Calculated properties

crystal	theory	remark	result
β-Ga1.75Al0.25O3/β-AlGa0.75In0.25O3 heterojunction grown on β-Ga1.75Al0.25O3(010)	a dielectric-dependent hybrid with spin–orbit coupling	-	electron barrier from the first layer into the second 0.357 eV; theoretical first layer's gap 5.310 eV; theoretical second layer's gap 5.795 eV
amorphous In<sub>0.9</sub>Er<sub>0.1</sub>O<sub>1.5</sub> on top of single-layer WS<sub>2</sub>	r²SCAN	a learned potential made the glass; this method failed its lab check	insulator density 6.922 g/cm³; insulator's optical permittivity 4.390
F-43m ZnTe(110) on Fd-3m Bi2Sn2O7(110)	r2SCAN+rVV10	-	work of separation 0.39 J/m²; shortest distance across 1.97 Å; interface dipole 1.03 eV
MAX-phase Ti<sub>2</sub>AlN (10-10) on cubic GaSb (110)	r2SCAN+rVV10	this method failed a lab check: work of separation	work of separation 1.11 J/m²
orthorhombic GdAlO<sub>3</sub> (001) on cubic GaSb (110)	r2SCAN+rVV10	-	work of separation 0.76 J/m²; shortest distance across 1.88 Å; interface dipole -0.21 eV
α-MoGe<sub>2</sub> (101) on hexagonal NbSe<sub>2</sub> (0001)	r2SCAN+rVV10	-	work of separation 1.24 J/m²; shortest distance across 2.50 Å; contact potential -1.16 eV
Ti contact to CdZnTe<sub>2</sub> (001)	r2SCAN with HSE06 band edges	this method failed a lab check: a barrier's change between two contacts on one III–V crystal; this method failed a lab check: a barrier's change between two nitrides or other such compounds on Si or Ge	electron barrier 0.90 eV; hole barrier 0.58 eV
chalcopyrite MgGeP<sub>2</sub> (100) on monoclinic AlGa<sub>3</sub>N<sub>4</sub> (010) [wurtzite (11-20)]	r2SCAN+rVV10	-	work of separation 1.67 J/m²; shortest distance across 1.77 Å; interface dipole 1.28 eV
Al0.4375Ga0.5625As0.5P0.5/GaP0.5625As0.4375 heterojunction grown on GaP0.5625As0.4375(001)	HSE06 with spin–orbit coupling	-	electron barrier from the first layer into the second 0.217 eV; hole barrier from the first layer into the second -0.211 eV; theoretical first layer's gap 2.017 eV; theoretical second layer's gap 2.023 eV
P-3m1 PtS2(0001) on Cmc21 Ag2GeS3(100)	r2SCAN+rVV10 with HSE06 band edges	-	valence offset (film less substrate) 0.11 eV; conduction offset (film less substrate) -0.31 eV
Sc2Pt on InAlAs2(001)	r²SCAN	-	interface energy -0.26 J/m²
cubic TiIr<sub>3</sub> (111) on rhombohedral AlF<sub>3</sub> (0001)	r2SCAN+rVV10	-	shortest distance across 2.00 Å; interface dipole -2.55 eV